RPBE on rescaled rev-vdW-DF2 geometries predicts that C out-diffusion at the Mo(111) surface (carbon at 1.9 atoms per nm², moving from its lowest energy minimum at depths of 2.15 to 4.3 Å to its lowest at depths up to 2.15 Å) (remark: the same calculation in rev-vdW-DF2 missed its lab check) has an overall barrier (without zero-point energy) of 1.60 eV. r²SCAN predicts that a regular Si-O bond near the Si4O5N2/Si(001) interface (1.4 Å into the amorphous Si4O5N2 from interface 1, total charge 0, reaction: among the atoms of Si-O + HF, a step that breaks F-H and forms Si-F and O-H) (remark: one path at one site in one model; a more direct path may be much lower; not checked against measurements) has a forward barrier of 1.73 eV and a reverse barrier of 1.23 eV. r²SCAN predicts that vacancy-mediated migration of Na in tantalum hemicarbide (space group P-3m1, trigonal) (replacing tantalum, with a tantalum-site vacancy as its partner) (remark: not checked against measurements; activation energies built on it missed their lab check) has a migration barrier (within the (001) plane) of 4.13 eV, a upper bound on the migration barrier (in all three dimensions) of 6.83 eV and a top of the highest hop in which the guest moves (above the lowest guest-vacancy pair) of 2.62 eV. HSE06 ΔSCF gives an O atom (bonded to 2 Al at 1.82 to 1.84 Å and 1 Ga at 1.91 Å; 3.7 Å from the defect's centre; 0.9 Å into the amorphous Al2O3 from the interface at the Ga face (0001) of Al0.25Ga0.75N) at interstitial H (charge +1; 0.7 Å into the amorphous Al2O3 from the interface at the Ga face (0001) of Al0.25Ga0.75N) in a stack of Al2O3-on-Al0.25Ga0.75N heterostructure with (0001) substrate orientation (remark: atoms' shifts narrowly missed their lab check; one small model of the interface; the glass has partly ordered; a bond of the stack has broken) a core-level O 1s binding-energy shift (relative to the same atom without the defect) of 0.32 eV. r2SCAN-D4/SMD//B3LYP-D4 with no outer waters gives the formation of [InBr2(H2O)4]⁺ from [InBr(H2O)5]²⁺ and Br⁻ in water with loss of H2O (remark: the same calculation in ωB97M-V/SMD missed its lab check; the method's mean absolute error on like measurements is 10.1 log units) a log10 of the binding constant at 25 °C of 10.9. r2SCAN on HSE06 geometries predicts that a Zr atom occupying a La lattice site in hexagonal lanthanum oxide (charge 0, spin 1/2, about Cs symmetry, nucleus: La with 7 O at 2.37 to 2.95 Å, 3.57 Å from the atom with the most spin, mean of 2 alike) (remark: this charge is never the stable one) has a net spin on the atom (in its Voronoi cell) of 0.069 electrons. HSE06 on r2SCAN geometries gives an O atom (bonded to 3 In and 1 Zn; 3.19 Å from the defect) at an O vacancy (charge 0; the missing O was bonded to 2 In and 2 Ga; nearest metals Ga at 1.7 Å, In at 1.9 Å, Ga at 2.6 Å, In at 2.7 Å and Ga at 3.6 Å) in amorphous 2:3:1 indium-gallium-zinc oxide (remark: such values missed their lab check; a learned potential made the glass) a quadrupole coupling C_Q of ¹⁷O of -2.50 MHz. DD-r2SCAN predicts that a Cr atom occupying a B lattice site in c-boron nitride (N↑ − N↓ equivalent to 3 μB at q = 0 and 4 μB at q = -1) (remark: such values missed their lab check) has an emission width at 0 K (hole capture at charge -1) of 0.54 eV. r2SCAN+rVV10 predicts that initially bare monoclinic WO3(001), after replacing 1.8 O per nm² by 2 F each (1.08 nm² cell) (remark: from a provisional projection) has a mean ICOHP of the intact back bonds to O before the modification (surface W bonded to 1 F of the added atoms) of -6.62 eV and a mean ICOHP of the intact back bonds to O after the modification (surface W bonded to 1 F of the added atoms) of -6.84 eV. r2SCAN+rVV10 gives the band of the up-and-down vibration of H bonded to three Rh (one mode per cell) at the reacting site before the step F* + H* → HF (earlier: HF dissociates at a bond to H) on bare rhodium (111) substrate (1.0 nm² surface cell) (remark: such values missed their lab check in r2SCAN+rVV10) a harmonic wavenumber of 1127 cm-1 and a harmonic wavenumber with D in place of H of 798 cm-1. rev-vdW-DF2 gives an ordered monolayer of the thiol C6H6S (R-SH → RS* + H*, R = phenyl, H* on a surface anion) on adsorbate-free GaN(10-10) (areal density 3.04 nm⁻², 1-molecule supercell) (remark: this kind of calculation missed its lab check; such changes were mostly too negative) a change in work function on coating (the step in the vacuum level, with no band bending) of -0.28 eV. PBEsol on HSE06 geometries gives a H–Al defect pair (H_i–Al_Ge) in hexagonal germanium dioxide (charge +1, spin 1/2, about C1 symmetry, nucleus: O with 1 Al at 1.82 Å and 1 Ge at 1.83 Å, with the most spin) (remark: HSE06, which gave the structure, may spread the hole too far) an isotropic ¹⁷O hyperfine coupling a of -19.2 MHz, an axial ¹⁷O hyperfine coupling b (A∥ = a + 2b) of -76.1 MHz, a quadrupole coupling eQVzz/h of ¹⁷O of -5.74 MHz and a net spin on the atom (in its Voronoi cell) of 0.515 electrons. r2SCAN on HSE06 geometries gives Cr on Zr's site in monoclinic ZrO2 (space group P21/c) (charge +1, spin 1/2, about C1 symmetry, nucleus: O with 1 Cr at 1.78 Å and 2 Zr at 2.16 to 2.21 Å, 1.78 Å from the atom with the most spin) a quadrupole coupling eQVzz/h of ¹⁷O of -3.53 MHz and a net spin on the atom (in its Voronoi cell) of 0.023 electrons. LC-ωPBE-D3(BJ)/SMD//B3LYP-D4 gives the aqueous cleavage of the Si-N bond of SiF3-NHCH3 (a cluster model of SiCN) by HF with H3O⁺ (3 further explicit waters, etchant at 1 mol/L, its parts already together, an alternative to the lowest path found, associative path) (remark: this method missed its lab check; ωB97M-V's Si-N barriers are far below those from measured etch rates) a Gibbs energy barrier at 25 °C (largest rise from the reactants or any minimum reached first) of 79.3 kJ/mol. r²SCAN gives La interstitial in a-Ta3N5 (q = +3 e, averaged over the simulation cells) (remark: not checked against measurements; a learned potential made the glass; a lower path may be missing) a barrier to migrate 10 Å from its lowest site of 6.52 eV. rev-vdW-DF2//r2SCAN+rVV10 gives the removal of one surface atom as ZrCl(g) on Cl adsorbed on clean ZrN(100), coverage 1.2 nm⁻² (0.84 nm² supercell) (remark: not checked against measurements; an upper bound) a removal energy (at the easiest site found, with any ligands taken from the surface) of 8.99 eV. r2SCAN with semicore states predicts that an O atom (bonded to 3 Ga at 1.82 to 1.96 Å) (the higher in coupling of 2 such) in amorphous In-Ga oxide (In:Ga = 1:5) (defect-free, quenched sample 5) (remark: such values missed their lab check; a learned potential made the glass) has a quadrupole coupling C_Q of ¹⁷O of 5.95 MHz. PBEsol on HSE06 geometries predicts that a defect pair of a vanadium atom occupying a Si lattice site and a Sc atom occupying a Si lattice site in 4H-silicon carbide (space group P6_3mc, hexagonal) (4H polytype, charge +1, spin 1/2, on the quasi-cubic site of Si and the quasi-cubic site of Si, about C1 symmetry, nucleus: V with 4 C at 1.83 to 1.93 Å, part of the defect, 5.13 Å from the atom with the most spin) (remark: transition-metal guests' couplings missed their lab check) has an isotropic ⁵¹V hyperfine coupling a of 2.73 MHz and an axial ⁵¹V hyperfine coupling b (A∥ = a + 2b) of -0.26 MHz. DD-r2SCAN predicts that a Ga–Ga defect pair (Ga_Si–Ga_Si) in silicon (N↑ − N↓ equivalent to 1 μB at q = -1 and 0 μB at q = -2) (remark: the pair isn't bound at some charges) has a mass-weighted displacement ΔQ between the charge states (-1/-2) of 1.61 amu^½ Å and a largest displacement of an atom between the charge states (-1/-2) of 0.10 Å. r²SCAN predicts that CuI (space group F-43m) (in shear on (111) along [1-10], other stresses relaxed) has a true shear stress (at 21% shear strain) of 2.05 GPa, a true shear stress (at 24.5% shear strain) of 2.25 GPa, a true shear stress (at 28% shear strain) of 2.40 GPa, a true shear stress (at 31.5% shear strain) of 2.52 GPa, a true shear stress (at 35% shear strain) of 2.61 GPa and a true shear stress (at 38.5% shear strain) of 2.65 GPa. harmonic transition-state theory on rev-vdW-DF2 gives the reaction Ru(MeCp)2* + O* → Ru(cyclo[C(CH2)CHCHCHCH])(MeCp)* + OH* on Ru(0001) precovered with 7.5 O per nm² (1.59 nm² cell) (remark: this method missed its lab check on clean surfaces' barriers; may be too fast, as any rise to the separated fragments isn't counted) a log10 of the forward rate constant in s⁻¹ (200 °C, per site at unit coverages) of -3.4, a log10 of the forward rate constant in s⁻¹ (300 °C, per site at unit coverages) of -0.4 and a log10 of the forward rate constant in s⁻¹ (400 °C, per site at unit coverages) of 1.6. DD-PBE0 on HSE06 geometries gives a Zn–F defect pair (Zn_Al–F_O) in alpha-alumina (space group R-3c, rhombohedral) (charge -1, spin 1/2, about C1 symmetry, nucleus: F with 2 Al at 1.75 to 2.10 Å and 1 Zn at 2.06 Å, part of the defect, 2.06 Å from the atom with the most spin) (remark: this charge is never the stable one) an isotropic ¹⁹F hyperfine coupling a of 1961 MHz, an axial ¹⁹F hyperfine coupling b (A∥ = a + 2b) of 158 MHz and a net spin on the atom (in its Voronoi cell) of 0.155 electrons. optB88-vdW on rev-vdW-DF2 geometries predicts that an ordered monolayer of the alcohol C12H26O (R-OH → RO* + ½ H2, R = dodecyl) on bare Pt(111) (remark: this kind of calculation missed its lab check) has a packing density with the lowest energy per molecule (out of 3.75, 4.28 and 5) of 3.75 molecules/nm². LDA on r2SCAN+rVV10 geometries predicts that a P-3m1 hexagonal La2O3 (0001) film, free-standing, 6 cation layers (indexed on a 3.9 × 3.9 × 6.1 Å cell, 2×2 cell, bare, doped with 1 Si for La and 1 N for O per 53 Å² cell, dopants in the second cation layer) (remark: the same calculation in r2SCAN+rVV10 missed its lab check) has a segregation energy from the film's middle (negative if favorable) of -0.166 eV per Si. HSE06 (partly with r2SCAN force constants) + T-matrix and Boltzmann transport gives a C interstitial defect in β-silicon nitride (q = -2, without phonon-carrier scattering, orientational average) (remark: the same calculation in r2SCAN missed its lab check on dopants that give free carriers; the defect's scattering is probably a little low; this method makes the pure crystal's conductivity far too high; a defect's relative effect may be much too large) a threshold defect concentration (lowering the lattice thermal conductivity at 300 K by 10%) of 5.5e+18 cm⁻³ and a threshold defect concentration (lowering the lattice thermal conductivity at 300 K by 50%) of 6.6e+19 cm⁻³. r2SCAN+rVV10 predicts that H-terminated Ge(111) (one H per top Ge atom) with 2.4 H per nm² replaced by F (1.25 nm² supercell) has a mean Bader charge before the modification (surface Ge bonded to 1 F of the added atoms) of 0.31 e, a mean Bader charge after the modification (surface Ge bonded to 1 F of the added atoms) of 0.66 e, a mean length of the intact back bonds to Ge before the modification (surface Ge bonded to 1 F of the added atoms) of 2.438 Å and a mean length of the intact back bonds to Ge after the modification (surface Ge bonded to 1 F of the added atoms) of 2.439 Å. r²SCAN predicts that t-HfO2 (P42/nmc) with 1.56% C on the anion sites and 1.56% compensating O vacancies (per O site) (supercell of Hf32CO62, σij = 0 for all components) (remark: not checked against measurements; the tetragonal cell is distorted, and is tetragonal only on average; the cell is held, and may deform if free) has a mean optical permittivity of 4.81. r2SCAN ΔSCF on r2SCAN+rVV10 geometries gives an F atom (bonded to B) of intact adsorbed BF3 on hydroxylated w-ZnO(0001) with a bridging OH coverage of 5.6 nm⁻² (0.92 nm⁻² coverage) (remark: its lab check passed, but had no case like this; the slab has an unscreened polarization field; the slab's own field lowers the top's lines by roughly 0.2 eV against the substrate's; a bond of the surface opens) a core-level F 1s binding energy (from the vacuum level of the adsorbate-free surface, calibrated to one measured line) of 689.18 eV. PBEsol gives the band of the Si-O stretch of OH bonded to Al and Si (one mode per cell) at the reacting site after the step Al-O-H* + HfCl4 → Al-O-HfCl3* + HCl (earlier: AlMe3 monomer binds at O-H and loses Me as CH4, then H2O replaces the grafted group's Me with OH, releasing CH4 (twice)) on α-cristobalite SiO2(101) with a single-silanol density of 4.9 nm⁻² (1.6 nm² surface cell) (remark: not checked against measurements; the product may have lower forms; rough, from few k-points) an infrared intensity (per cell, summed over both in-plane directions) of 170 km/mol. B3LYP-D4/C-PCM predicts that the aqueous cleavage of the Si-H bond of SiH3-H by HF with H3O⁺ (3 further explicit waters, etchant at 1 mol/L, its parts already together, direct path with no adduct) (remark: this method missed its lab check) has a Gibbs energy rise at 25 °C (between the two points that set ωB97M-V's barrier) of 108.5 kJ/mol. r2SCAN ΔSCF on r2SCAN+rVV10 geometries predicts that a surface Si atom (bonded to Si and Ge, and to O of the adsorbate; 0.6 Å below the adsorbate-free surface's top heavy atom) beside reacted O3 (split into 3 × O (on Si)) on bare Si0.5Ge0.5(100) slab with surface dimers buckled in a p(2 × 2) pattern (0.82 nm⁻² coverage) (remark: one random arrangement of the alloy; other products may be lower) has an initial-state part of the Si 2p3/2 shift (relative to the substrate's own line) of 1.00 eV. binary-encounter-Bethe (BEB) theory on G0W0 levels//ωB97X-D3(BJ) predicts that gaseous SnF2Br (name: bromodifluorotin) (remark: this method missed its lab check) has a peak total electron-impact ionization cross section of 9.58 Å².